When cubic GaZn₄Ag (F-43m, No. 216) is calculated with DFT (r2SCAN), the heat of formation is 0.1 eV/atom.
We ran DFT (r2SCAN) on hexagonal Laves phase Os₂La and found that its partial DOS of La 5d states at E_F per eV and La atom is 0.31, its partial DOS of La 4f states at E_F per eV and La atom is 0.098 and its partial DOS of Os 5d states at E_F per eV and Os atom is 1.11.
We ran DFT (r2SCAN) on La6YAl (P4/mmm) and found that its C11 is 49.5 GPa, its C12 is 25.3 GPa, its C13 is 22.6 GPa, its C33 is 45.8 GPa, its C44 is 21.7 GPa and its C66 is 27.6 GPa.
We ran r²SCAN shifted to the HSE06 gap + SOC on triclinic TaBi₃O₇ (P-1, No. 2) and found that its refractive index extrapolated to infinite wavelength is 2.39, its optical permittivity ε_opt is 5.71, its RI at 589 nm is 2.51, its birefringence Δn at long wavelengths is 0.032, its birefringence at 589 nm is 0.042 and its Abbe coefficient is 16.
We ran DFT (r2SCAN) on cubic GaZnNi₂ (Fm-3m, No. 225) and found that its absorption cross section per unit volume of a small sphere in water from 400 to 700 nm is 27 μm²/μm³ and its absorption cross section per unit volume of a small sphere in water from 700 to 1350 nm is 7.1 μm²/μm³.
We ran DFT (r2SCAN) on Mg2Pd8Se (Immm) and found that its minimum Pd–Se interatomic distance is 2.41 Å, its minimum Mg–Pd interatomic distance is 2.71 Å and its nearest-neighbour spacing d(Pd–Pd) is 2.71 Å.
When trigonal Nb₂SrBa₃O₉ (P-3m1, No. 164) is calculated with DFT (r2SCAN), the K_0 is 97 GPa.
When orthorhombic HoSI (Pmmn, No. 59) is calculated with r²SCAN+rVV10 shifted to the HSE06 gap, the refractive index extrapolated to infinite wavelength is 2.18, the optical permittivity ε_opt is 4.75, the RI at 589 nm is 2.29, the birefringence Δn at long wavelengths is 0.094, the birefringence at 589 nm is 0.120 and the Abbe coefficient is 15.